Simulation summary

triclinic LiHCO3 (No. 2), temperature: 300 / HSE06+D3 / lattice thermal conductivity in its best direction at 300 K by the Boltzmann equation in HSE06 3.03 W/(m K) / mean lattice thermal conductivity with one isotope of each element at 300 K by the Boltzmann equation in HSE06 2.50 W/(m K) / share of the heat-carrying phonons' scattering that is by four-phonon collisions at 300 K by the Boltzmann equation in HSE06 42.7 % / free path beyond which half of the heat is carried at 300 K by the Boltzmann equation in HSE06 7.3 nm / lattice thermal conductivity along a at 300 K by the Boltzmann equation in HSE06 2.22 W/(m K) / lattice thermal conductivity along b at 300 K by the Boltzmann equation in HSE06 2.25 W/(m K)
orthorhombic OsSbS (No. 43), temperature: 300 / hybrid DFT (HSE06) / lattice thermal conductivity in its best direction at 300 K by the Boltzmann equation in HSE06 32.14 W/(m K) / mean lattice thermal conductivity with one isotope of each element at 300 K by the Boltzmann equation in HSE06 29.03 W/(m K) / share of the heat-carrying phonons' scattering that is by four-phonon collisions at 300 K by the Boltzmann equation in HSE06 1.9 % / free path beyond which half of the heat is carried at 300 K by the Boltzmann equation in HSE06 150.9 nm / lattice thermal conductivity along a at 300 K by the Boltzmann equation in HSE06 29.21 W/(m K) / lattice thermal conductivity along b at 300 K by the Boltzmann equation in HSE06 24.00 W/(m K)